First-principles data

compound; space group; case; functional; remark; calculated band gap [eV]; experimental value
Bi3AsS6; R3m, #160; -; evGW0@r²SCAN; -; 0.86; -
C11b Cr2Al; -; -0.8% equibiaxial strain in (110); HISS; -; 0.00; -
Ga2S2Te; I41md, #109; uniaxial strain ε = +3% along [100]; DFT-HSE06; -; 2.97; -
BaScAgS2Se; Cmcm, #63; 2 GPa; DFT-HSE06; -; 1.93; -
VPt; P4/mmm, #123; uniaxial strain ε = +2% along [001]; TPSS; -; 0.00; -
Ca3N2 (calcium nitride); P-3m1, #164; -1.2% equibiaxial strain in (10-10); evGW@r²SCAN; -; 3.12; unstrained Ca3N2 (α, anti-bixbyite, Ia-3): band gap 1.55 eV
PbSn2HgTe4; P2/m, #10; -; DFT-HSE06; -; 0.00; -
Ba2SrMg2As4; C2/m, #12; -; r²SCANh; -; 0.60; -
MgZrIrAl; F-43m, #216; -; CAM-B3LYP; -; 3.79; -
Nb2CSi; P63/mmc, #194; -; DFT-HSE06; -; 0.00; -
Hf2N2O; I4/mmm; -; DFT-PBEsol; doubtful: two programs disagree under PBEsol; 1.94; -
Ba3Hf2SnO9; P-3m1, #164; same cell size and shape as Ba3Ti2SnO9; DFT-HSE06; -; 6.20; -